Computed values

When vacancy-mediated migration of Sn in Ti$_{5}$Si$_{3}$ (pentatitanium trisilicide) in #193 (on the Ti sublattice, in a pair with one Ti vacancy) is calculated with DFT (r2SCAN), the Sn magnetic moment in the lowest-energy configuration is 0.0 Bohr magnetons, the defect-induced volume change upon relaxation, lowest-energy state is -1.2 Å3, the nearest tin-silicon separation in the lowest-energy state is 2.67 Å and the nearest tin-titanium separation in the lowest-energy state is 3.05 Å.